Mn substituting for Al at the Σ3 (111)[1-10] symmetric tilt grain boundary in RhAl with the CsCl structure, one solute atom per 0.61 nm² by PBEsol (remark: not checked against measurements) => energy of the solute at its most stable segregation site minus that on a substitutional site in bulk RhAl 0.02 eV